DFT results

Task: estimate the r2SCAN+rVV10 result for the 121Sb Mössbauer parameters of MgSb4Se7 (No. 12).
Answer: ⟨δ⟩ relative to InSb -6.61 mm/s

Task: estimate the r2SCAN+rVV10 result for Fr3CuCl5 (I4/mcm).
Answer: average QTAIM atomic volume of Fr 42.1 Å3, average QTAIM atomic volume of Cu 12.3 Å3 and average QTAIM atomic volume of Cl 33.7 Å3

Task: estimate the r2SCAN result for RbCrGeS3 (P21/m).
Answer: minimum Ge–S interatomic distance 2.30 angstrom, minimum Cr–S interatomic distance 2.37 angstrom and minimum Rb–S interatomic distance 3.32 angstrom

Task: estimate the r2SCAN+rVV10 result for Sn3P4 (No. 166).
Answer: DOS(EF) 0.21 per eV per atom

Q: What does r2SCAN+U give for NiSnSbO6 (No. 15)?
A: The stiffness matrix element C11 is 278 GPa, the stiffness matrix element C12 is 134 GPa, the stiffness matrix element C13 is 91.6 GPa, the stiffness matrix element C22 is 312 GPa, the stiffness matrix element C23 is 97.2 GPa and the stiffness matrix element C33 is 179 GPa.

Task: estimate the r2SCAN result for Sc2CO (No. 166).
Answer: color coordinate L* 65, redness (a*) -3, b* coordinate in CIELAB colour space 1 and chroma (C*ab) 3

Q: What does r2SCAN give for CaMnRhGe2 (No. 119)?
A: The minimum Mn–Ge interatomic distance is 2.49 angstrom, the minimum Rh–Ge interatomic distance is 2.49 angstrom and the minimum Ca–Ge interatomic distance is 3.15 angstrom.

Task: estimate the r2SCAN+U result for orthorhombic chromium(III) vanadate (No. 63).
Answer: separation of the two highest valence bands in the VBM spin channel 0.18 eV

Task: estimate the r2SCAN result for Ta2PdGa3 (No. 194).
Answer: volume-specific absorption cross-section σ_abs/V of a small sphere in H₂O (400–700 nm) 12 μm²/μm³ and volume-specific absorption cross-section σ_abs/V of a small sphere in H₂O (700–1350 nm) 4.7 μm²/μm³

Task: estimate the r2SCAN+rVV10 result for La5BiSb4 (No. 71).
Answer: maximum ρλ over the transport axes 222 ×10⁻¹⁶ Ω m²

Task: estimate the r2SCAN result for Sr3Al2ZrO8 (No. 164).
Answer: in-plane electron effective mass m*ab 0.57 mₑ and me*[001] 0.71 mₑ

Q: What does r2SCAN give for Zr2FeCu (No. 123)?
A: The net magnetic moment μ is 0.1 μ_B/atom.

Q: What does r2SCAN+rVV10 give for Rb2LiLuSb2 (No. 72)?
A: The electron effective mass mn* (density of states) is 2.3 mₑ, the effective DOS Nc (T = 300 K) is 9e+19 cm^-3, the energy separation to the next conduction band is 0.18 eV, the hole eff. mass is 0.83 mₑ, the hole DOS mass mdh is 1.5 mₑ and the 300 K effective density of valence-band states NV is 4.8e+19 cm^-3.

Q: What does r2SCAN+U give for MgNi2IrO6 (No. 146)?
A: The net magnetic moment μ is 0.1 μ_B/atom.

Task: estimate the r2SCAN+U result for rutile MoO2 (P42/mnm).
Answer: stiffness matrix element C11 295 GPa, stiffness matrix element C12 221 GPa, stiffness matrix element C13 180 GPa, stiffness matrix element C33 481 GPa, stiffness matrix element C44 96.5 GPa and stiffness matrix element C66 226 GPa

Q: What does r2SCAN+U give for Mn2InPaO6 (No. 146)?
A: The energy above the ground-state hull is 48 meV/atom, the crystallographic density Dx is 7.01 g/cm³ and the formation energy per atom including spin-orbit coupling is -2.646 eV/atom.